DFT results

RhV3Nb2 (P6_3/mmc, no. 194); r²SCAN; V NQCC (absolute value) 3.52 MHz; highest nuclear quadrupole resonance frequency of vanadium 0.741 MHz; zz component of the Rh electric-field-gradient tensor in its principal axis system -1.92 ×10²¹ V/m²; EFG asymmetry parameter η at the Rh site 0.00
CaCo2SbN (Cmcm); r²SCAN; Co NQCC (absolute value) 60.2 MHz; highest nuclear quadrupole resonance frequency of cobalt 12.1 MHz; zz component of the Sb electric-field-gradient tensor in its principal axis system 7.79 ×10²¹ V/m²; EFG asymmetry parameter η at the Sb site 0.35; Sb NQCC (absolute value) 102 MHz; highest nuclear quadrupole resonance frequency of antimony 30.0 MHz
Ca2Sr3Sb3 (P6_3/mcm, no. 193); r2SCAN+rVV10; Ca NQCC (absolute value) 0.261 MHz; highest nuclear quadrupole resonance frequency of calcium 0.056 MHz; zz component of the Sb electric-field-gradient tensor in its principal axis system -8.57 ×10²¹ V/m²; EFG asymmetry parameter η at the Sb site 0.16; Sb NQCC (absolute value) 113 MHz; highest nuclear quadrupole resonance frequency of antimony 33.6 MHz
Cm2Ti2O5S2 (I4/mmm, no. 139); r²SCAN; S NQCC (absolute value) 2.05 MHz; highest nuclear quadrupole resonance frequency of sulfur 1.02 MHz
Al3PdIr2Zr3 (P-62m, no. 189); r²SCAN; Pd NQCC (absolute value) 126 MHz; highest nuclear quadrupole resonance frequency of palladium 37.7 MHz; zz component of the Al electric-field-gradient tensor in its principal axis system 1.15 ×10²¹ V/m²; EFG asymmetry parameter η at the Al site 0.48; Al NQCC (absolute value) 4.07 MHz; highest nuclear quadrupole resonance frequency of aluminum 1.17 MHz
InCu2La2 (Cmmm, no. 65); r²SCAN; Cu NQCC (absolute value) 35.9 MHz; highest nuclear quadrupole resonance frequency of copper 18.3 MHz; zz component of the In electric-field-gradient tensor in its principal axis system 10.7 ×10²¹ V/m²; EFG asymmetry parameter η at the In site 0.32; In NQCC (absolute value) 200 MHz; highest nuclear quadrupole resonance frequency of indium 33.1 MHz
C15H24CrN3 (R3); r2SCAN+rVV10; Cr NQCC (absolute value) 2.11 MHz; highest nuclear quadrupole resonance frequency of chromium 1.05 MHz
SnMn2Ti2 (Cmmm, no. 65); r²SCAN; Mn NQCC (absolute value) 27.6 MHz; highest nuclear quadrupole resonance frequency of manganese 8.20 MHz; zz component of the Sn electric-field-gradient tensor in its principal axis system 17.1 ×10²¹ V/m²; EFG asymmetry parameter η at the Sn site 0.93
Ag3MgSc (Cmcm, no. 63); r²SCAN; Mg NQCC (absolute value) 2.21 MHz; highest nuclear quadrupole resonance frequency of magnesium 0.651 MHz
LaNiGe2 (Cmmm); r²SCAN; Ni NQCC (absolute value) 5.70 MHz; highest nuclear quadrupole resonance frequency of nickel 2.87 MHz
NiEuSrO2Br2 (I4mm, no. 107); r2SCAN+U; Eu NQCC (absolute value) 168 MHz; highest nuclear quadrupole resonance frequency of europium 48.1 MHz; zz component of the Ni electric-field-gradient tensor in its principal axis system 13.2 ×10²¹ V/m²; EFG asymmetry parameter η at the Ni site 0.15; Ni NQCC (absolute value) 51.8 MHz; highest nuclear quadrupole resonance frequency of nickel 26.0 MHz
MnEuH5 (Pnma, no. 62); r²SCAN; Mn NQCC (absolute value) 44.6 MHz; highest nuclear quadrupole resonance frequency of manganese 13.3 MHz
Hf2BiBa3O9 (P-3m1, no. 164); r²SCAN; Hf NQCC (absolute value) 82.2 MHz; highest nuclear quadrupole resonance frequency of hafnium 17.6 MHz
SrMo2Ge2C (P4/mmm); r²SCAN; Mo NQCC (absolute value) 9.24 MHz; highest nuclear quadrupole resonance frequency of molybdenum 2.58 MHz; zz component of the Ge electric-field-gradient tensor in its principal axis system 3.92 ×10²¹ V/m²; EFG asymmetry parameter η at the Ge site 0.00; Ge NQCC (absolute value) 18.6 MHz; highest nuclear quadrupole resonance frequency of germanium 3.09 MHz
Ga3In4MgSr2 (P-4m2, no. 115); r²SCAN; Mg NQCC (absolute value) 6.93 MHz; highest nuclear quadrupole resonance frequency of magnesium 2.08 MHz
Sr2H3I (P-3m1, no. 164); r²SCAN; I NQCC (absolute value) 174 MHz; highest nuclear quadrupole resonance frequency of iodine 52.1 MHz